| Formula | Symmetry | Functional | Result | expt. |
|---|---|---|---|---|
| chalcopyrite-type ZnGeP2 | - | Boltzmann equation in r2SCAN+rVV10 | coherence fraction κC/(κP + κC) at room temperature from r2SCAN BTE calculations 0.48 %; κL,max/κL,min at room temperature (r2SCAN, BTE) 1.04; r2SCAN BTE phonon thermal conductivity κph in the direction of poorest heat conduction at room temperature 42.47 W/m-K; average phonon broadening relative to mode frequency at room temperature from the BTE with the r2SCAN functional 0.66 %; lattice thermal conductivity (κxx + κyy + κzz)/3 at room temperature (r2SCAN, BTE) 43.54 W/m-K | thermal conductivity 36 W/(m K) (chalcopyrite, single crystal) |
| Cd3Te2S | P3m1 | Boltzmann equation in r2SCAN | coherence fraction κC/(κP + κC) at room temperature from r2SCAN BTE calculations 2.25 %; κL,max/κL,min at room temperature (r2SCAN, BTE) 1.06; r2SCAN BTE phonon thermal conductivity κph in the direction of poorest heat conduction at room temperature 3.56 W/m-K; average phonon broadening relative to mode frequency at room temperature from the BTE with the r2SCAN functional 2.93 %; lattice thermal conductivity (κxx + κyy + κzz)/3 at room temperature (r2SCAN, BTE) 3.70 W/m-K | - |
| ZrS3 | P21/m | Boltzmann equation in r2SCAN+D4 | coherence fraction κC/(κP + κC) at room temperature from r2SCAN BTE calculations 1.00 %; lattice thermal conductivity (κxx + κyy + κzz)/3 at room temperature (r2SCAN, BTE) 12.07 W/m-K; mode-averaged phonon linewidth normalized by frequency at room temperature in r2SCAN with van der Waals corrections 1.1 %; r2SCAN BTE phonon thermal conductivity κph in the direction of poorest heat conduction at room temperature 1.45 W/m-K; κ_lat anisotropy (most conductive over least conductive direction) at room temperature in r2SCAN with a dispersion correction 16.11 | - |
| orthorhombic ZnSnN2 | Pna21 | Boltzmann equation in r2SCAN | coherence fraction κC/(κP + κC) at room temperature from r2SCAN BTE calculations 0.49 %; κL,max/κL,min at room temperature (r2SCAN, BTE) 1.06; r2SCAN BTE phonon thermal conductivity κph in the direction of poorest heat conduction at room temperature 44.19 W/m-K; average phonon broadening relative to mode frequency at room temperature from the BTE with the r2SCAN functional 0.41 %; avg. lattice thermal conductivity (LTC) at room temperature with the r2SCAN meta-GGA 45.4 W/m-K | - |